DFT results

DFT-PBEsol predicts that S at the Mo(001)/TiN(001) coincidence interface (1 solute per 0.79 nm², 8:9 surface unit cell match, twist angle 45°, TiN strain -0.7% and -0.7%) (remark: the same calculation in r2SCAN missed its lab check; an idealized interface, with no sites tried inside the TiN) has a solute-induced change in the work of separation per solute atom in the Rice-Wang model, solute on the Mo side after fracture (negative = embrittling) of -2.75 eV.

r2SCAN ΔSCF on r2SCAN+rVV10 geometries gives an F atom (bonded to 2 Al of the surface) of reacted hexafluorobutadiene (split into 2 × F (on Al) and C4F4 (on Al and Ni)) on clean NiAl(110) slab (surface coverage 1.08 nm⁻²) (remark: its lab check passed, but had no case like this; other products may be lower) a F 1s binding energy (referenced to the Fermi level, calibrated to one measured line) of 684.94 eV.

DFT-r2SCAN gives F on O's site next to interstitial H in monoclinic HfO2 (P21/c) (charge -2, on the O site with 4 Hf at 2.14 to 2.25 Å) a Bader atomic charge at a single O site (distance to defect centre: 3.4 Å) of -1.29 e, a Bader atomic charge at a single O site (distance to defect centre: 3.6 Å) of -1.28 e and a Bader atomic charge at a single Hf site (distance to defect centre: 4.7 Å) of 2.61 e.

r2SCAN with semicore states gives the 24 In atoms in amorphous InGaZnO₄ generated with a cooling rate of 270 K/ps (quenched sample no. 1, free of defects) (remark: such values missed their lab check, which had only other elements; a learned potential made the glass) an average absolute nuclear quadrupole coupling constant C_Q of ¹¹⁵In across all sites of 216 MHz, a ¹¹⁵In QCC C_Q (mean magnitude over the 11 atoms with an oxygen coordination number of 5) of 224 MHz and a ¹¹⁵In QCC C_Q (mean magnitude over the 12 atoms with an oxygen coordination number of 6) of 209 MHz.

DFT-HSE06 predicts that B_Si in ordered Ge₀.₂₅Si₀.₇₅ (P4̄m2, #115) (ordered alloy, host site 1c (4 × Si, ⟨d⟩ = 2.36 Å), μi = μi(pure element)) (remark: not checked against measurements) has a defect formation energy E^f for a mid-gap Fermi level of 0.73 eV, a preferred defect charge q with the electron chemical potential at mid-gap of -1 e and a defect formation energy of the -1 charge state for EF at the valence band edge of 1.19 eV.

DFT-r2SCAN predicts that a Hf atom (bonded to 7 O at 2.01 to 2.23 Å; 3.4 Å from the defect's centre; 3.7 Å into the monoclinic HfO2(010) from the electrode's outer plane) at La on Hf's site (3.0 Å into the monoclinic HfO2(010) from the electrode's outer plane) in a stack of monoclinic HfO₂(010) sandwiched between TiN(001) electrodes with an excess of 7.5 O atoms/nm² (remark: one small model of the interface; includes a wider rearrangement of the stack) has a Hf Bader charge (ground state) of 2.69 e and a screening charge (electrons gained) on the core-hole atom in bands within roughly 1 eV of EF of 0.06.

ωB97M-V/C-PCM//B3LYP-D4 with no outer waters and a literature proton hydration energy gives [Cr(C₂H₃N₃)(H₂O)₅]³⁺(aq) ⇌ [Cr(C₂H₃N₃)(OH)(H₂O)₄]²⁺(aq) + H⁺(aq) (ligand, in any protonation state: 1,2,4-triazole) (remark: the same calculation in ωB97M-V/SMD missed its lab check) an acid ionization constant (pK_a) at 25 °C of -11.3.

rev-vdW-DF2 predicts that CH₃N(CH₂)CH₂ on the (111) surface of copper has a minimum adsorbate–surface C–Cu distance of 2.14 Å and a maximum C-N bond length within the adsorbate of 1.45 Å.

ωB97M-V//ωB97X-D3(BJ) gives the gas-phase dissociation of the weakly bound complex CH₂Cl₂⁻ into CH₂Cl and Cl⁻ (remark: not checked against measurements) a ΔE_diss(0 K) of 0.37 eV.

DFT-HSE06 predicts that Sb_In defect in a free-standing InSe monolayer (remark: not checked against measurements) has a formation energy in the 0 charge state from solid Sb and solid In of 2.16 eV.

scalar-relativistic Hartree-Fock gives a pair of neutral Li and Ga atoms in vacuum (lowest state found, E(AB) − E(A) − E(B)) (remark: not checked against measurements) an energy relative to the separated atoms at R = 0.3 Å of 770.0 eV, an energy relative to the separated atoms at R = 0.35 Å of 530.9 eV, an energy relative to the separated atoms at R = 0.4 Å of 383.3 eV, an energy relative to the separated atoms at R = 0.45 Å of 286.3 eV, an energy relative to the separated atoms at R = 0.5 Å of 218.2 eV and an energy relative to the separated atoms at R = 0.6 Å of 129.1 eV.

r2SCAN+rVV10//rev-vdW-DF2 gives atomic hydrogen overlayer on the rhodium (111) surface (slab area 1.01 × 10⁻¹⁴ cm² per cell) (remark: the slab's lower magnetic state isn't used) an E_f per adsorbate at 1.0 nm⁻² (average, referenced to H₂(g)) of -0.64 eV, an E_f per adsorbate at 4.0 nm⁻² (average, referenced to H₂(g)) of -0.64 eV, an E_f per adsorbate at 6.0 nm⁻² (average, referenced to H₂(g)) of -0.63 eV, an E_f per adsorbate at 7.9 nm⁻² (average, referenced to H₂(g)) of -0.63 eV, an E_f per adsorbate at 9.9 nm⁻² (average, referenced to H₂(g)) of -0.62 eV and an E_f per adsorbate at 11.9 nm⁻² (average, referenced to H₂(g)) of -0.62 eV.

HSE06 on r2SCAN geometries gives an Mo atom inserted into amorphous Ta₂O₅ (q = +5, mean over supercells) (remark: not checked against measurements; a learned potential made the glass; a saddle is unconfirmed; a lower path may be missing) an Em (10 Å, from lowest-energy site) of 4.07 eV.

B3LYP-D4/C-PCM predicts that the first reaction intermediate formed when the HF₂⁻ ion cleaves the Si-Ge bond of SiH₂(OH)-Ge(SiH₃)₃ (a model cluster for SiGe) in aqueous solution (3 further explicit waters, etchant at 1 mol/L, associative path; at this point: adduct) has a Si–Ge distance to the leaving group of 2.419 Å, a d(Si–F) of the new bond of 1.827 Å and a ∠(new bond, bond to LG) of 89 °.

PBEsol ΔSCF on HSE06 geometries gives a C atom (bonded to 4 Si at 1.86 to 1.91 Å; 2.2 Å from the defect's centre; 3.8 Å into the 4H-SiC from the interface at the Si face (0001) of 4H-SiC) at interstitial H (charge -1; 2.5 Å into the 4H-SiC from the interface at the Si face (0001) of 4H-SiC) in a stack of SiO₂ on polar 4H-SiC surfaces (remark: atoms' shifts narrowly missed their lab check; one small model of the interface) a C 1s XPS peak shift toward higher binding energy relative to the mean line inside defect-free 4H-SiC of -0.59 eV, a ΔE_init(C 1s) relative to the mean binding energy inside defect-free 4H-SiC of -0.55 eV and a C 1s final-state shift with respect to the mean line in the interior of pristine 4H-SiC of -0.04 eV.

transition-state theory on rev-vdW-DF2//r2SCAN+rVV10 predicts that the reaction Ru(tmm)(CO)3 → Ru(tmm)(CO)2* + CO* (Ru(tmm)(CO)3 = tricarbonyl(trimethylenemethane)ruthenium) at a full inhibitor layer of 1-hexyne (bound by BuCCH → C6H9* + ½ H2; 5.6 per nm²) on TiN (100), bare (1.78 nm² surface unit cell, gas-phase pressure of 10 Pa) (remark: not checked against measurements; a higher saddle may lie on the way; a spectator ligand has slipped on or left its metal; an unconfirmed saddle; its electronic state is in doubt; the inhibitors move aside, over an unknown barrier; the product can fall back, so it assumes a further step that takes 1 s; with estimated vibrations) has a base-10 logarithm of the per-site net rate in s⁻¹ at 150 °C, assuming no competing reactions of -33.4, a base-10 logarithm of the per-site net rate in s⁻¹ at 250 °C, assuming no competing reactions of -29.6 and a base-10 logarithm of the per-site net rate in s⁻¹ at 350 °C, assuming no competing reactions of -27.0.

HSE06+rVV10 on r2SCAN+rVV10 geometries predicts that Na adatom on a free-standing 1T-SnS₂ monolayer with a nearest-neighbour S divacancy across the layer, one vacancy in the top and one in the bottom face (remark: not checked against measurements) has a penetration barrier through the sheet from the landing site of 1.56 eV.

DFT-r2SCAN gives tetragonal HfO₂:Te (P42/nmc, Te at 6.25% of cations) (0 GPa, Hf₃₀Te₂O₆₄ quasirandom supercell, single configuration) (remark: not checked against measurements; the tetragonal cell is distorted, and is tetragonal only on average) an average high-frequency dielectric constant ε∞ of 4.82.

DFT-r2SCAN predicts that the (0001)-oriented VSi₂–F–VSi₂ sandwich with C40-structure leads and 7 interlayer atoms per nm² (from bottom to top, no twist between close-packed directions) (remark: this method missed its lab check; an idealized interface; a lower structure may exist) has a work of separation W_sep at the weakest plane of 1.52 J m⁻².

DFT-r2SCAN predicts that an unsupported nanowire of diameter 1.91 nm with its axis along [001], made of CuAl₂ (copper dialuminide) (I4/mcm, #140) (wire stoichiometry Al₆₄Cu₃₂, 96-atom 1D unit cell, axial current, 300 K, resolved by projection on spheres around the atoms) (remark: the k-mesh may miscount a channel) has a fraction of the ballistic conductance carried by undercoordinated atoms of 32.0 %.

rev-vdW-DF2 gives the reaction acac* → CH3C(O)CHC(CH2)O* + H* on Si-terminated IrSi(011) (axes b < a < c) (acac: acetylacetonate) a d(C–H) at the transition state for the bond being cleaved of 1.42 Å, a modulus of the imaginary harmonic frequency of the transition structure on a rigid slab of 581 cm-1, a net QTAIM charge on the adsorbate in the transition state of -1.27 e and a ΔZPE‡ (forward) of -0.15 eV.

r2SCAN+rVV10//rev-vdW-DF2 predicts that CHCHCHC* + O* → CCHCHC* + OH* on Ru(0001) (remark: not checked against measurements) has a reaction energy at infinite separation of the adsorbed species of 0.53 eV.

RPBE//rev-vdW-DF2 predicts that CH₂CCH* → CH₂* + CHC* on Si-terminated NiSi₂(111) (remark: not checked against measurements) has a reaction energy at infinite separation of the adsorbed species of 1.05 eV.

PBEsol (partly with r2SCAN force constants) + T-matrix and Boltzmann transport predicts that Ni_In in bixbyite diindium trioxide (Ia3̄, #206) (1 × 10²⁰ cm⁻³ defects in the +1 charge state on S₆ indium sites, relaxation time approximation at 300 K, excluding phonon scattering by free carriers) (remark: the same calculation in r2SCAN missed its lab check on dopants that give free carriers; the defect's scattering is probably a little low; the change in the bonds probably reaches beyond the atoms calculated) has a phonon frequency at 50% thermal conductivity accumulation of 1.5 THz and a phonon MFP Λ at κ_cum/κL = 50% of 120 nm.

LAK on r2SCAN geometries predicts that an O atom (bonded to 2 In, 1 Ga and 1 Zn; to 1 In, 1 Ga and 1 Zn without the defect; 2.99 Å from the defect) at interstitial H (charge +1; as a hydroxyl; nearest metals In at 2.6 Å, In at 2.7 Å, In at 2.8 Å, Ga at 2.8 Å and In at 2.9 Å) in amorphous phase of In-Ga-Zn-O with 3:1:2 cation stoichiometry (remark: such values missed their lab check; a learned potential made the glass) has a ¹⁷O NMR quadrupolar coupling parameter C_Q of -3.27 MHz.

r2SCAN-D4//ωB97X-D3(BJ) predicts that the gas-phase dissociative electron attachment e⁻ + c-C4H3F5 → C4H2F5⁻ (SMILES FC1[CH]C(F)(F)C1(F)F) + H (parent molecule: 1,1,2,2,3-pentafluorocyclobutane) (remark: not checked against measurements) has a minimum energy thermochemically required for the reaction at 0 K of 1.60 eV.

transition-state theory with Eckart tunneling on PBE0-D3(BJ)//ωB97X-D3(BJ) predicts that the gas-phase abstraction pathway from MoO₂Cl₂ + SiCl₃ to MoO₂Cl + SiCl₄ (remark: not checked against measurements; overstated, as the saddle lies below the reactants) has a log10 of the high-pressure-limit rate constant (cm³ molecule⁻¹ s⁻¹) at 100 °C of -14.6, a log10 of the high-pressure-limit rate constant (cm³ molecule⁻¹ s⁻¹) at 200 °C of -14.8, a log10 of the high-pressure-limit rate constant (cm³ molecule⁻¹ s⁻¹) at 300 °C of -14.9 and a log10 of the high-pressure-limit rate constant (cm³ molecule⁻¹ s⁻¹) at 400 °C of -14.9.

DFT-HSE06 gives a Si dangling bond (backed by three N) near the interface of Si3N4 on the polar faces of Al0.25Ga0.75N (1.0 Å into the amorphous Si3N4 from interface 2, the N face, (000-1), of Al0.25Ga0.75N against Si3N4, total charge 0, reaction: among the atoms of Si• + HCl, a step that breaks N-Si and Si-H and forms N-H and Si-Cl) (remark: one path at one site in one model; the dangling bond's spin starts on another atom; not checked against measurements) a ΔEIS vs. DB⁰ + HCl(g) of 0.27 eV and a reaction energy ΔEr with non-interacting reactants and non-interacting products of 0.82 eV.

PBEsol (partly with r2SCAN force constants) + T-matrix and Boltzmann transport gives Ge_In in wurtzite indium mononitride (P6₃mc, #186) (defects of charge +1 at 1×10²⁰ cm⁻³, no scattering by free electrons or holes, mean over crystal directions) (remark: the same calculation in r2SCAN missed its lab check on dopants that give free carriers; the host's gap nearly or wholly closes in this functional) a κL (300 K, defect mass perturbation only) of 86.3 W/m-K.

scalar-relativistic ωB97M-V gives an isolated pair of neutral Cd and W atoms (lowest electronic state found, classical scattering by the repulsive part of the potential, by centre-of-mass energy) (remark: not checked against measurements) a MTCS at 100 eV of 5.39 Å², a MTCS at 300 eV of 3.46 Å², a MTCS at 1000 eV of 2.02 Å² and a MTCS at 3000 eV of 1.14 Å².

scalar-relativistic LDA gives a pair of neutral C and Ne atoms in vacuum (lowest state found, E(AB) − E(A) − E(B)) (remark: not checked against measurements) an energy relative to the separated atoms at R = 0.07 Å of 7912.4 eV, an energy relative to the separated atoms at R = 0.1 Å of 4730.5 eV, an energy relative to the separated atoms at R = 0.125 Å of 3324.7 eV, an energy relative to the separated atoms at R = 0.15 Å of 2440.7 eV, an energy relative to the separated atoms at R = 0.2 Å of 1447.3 eV and an energy relative to the separated atoms at R = 0.25 Å of 949.1 eV.

harmonic transition-state theory on rev-vdW-DF2 predicts that dissociation of adsorbed SiFI₂ into SiI₂* and F* on Si-terminated t-MoSi₂(112) (tetragonal) (remark: this method missed its lab check on barriers; only an estimate, as no saddle converged) has a log10(kf/s⁻¹) at 200 °C of 7.6, a log10(kf/s⁻¹) at 300 °C of 8.5 and a log10(kf/s⁻¹) at 400 °C of 9.1.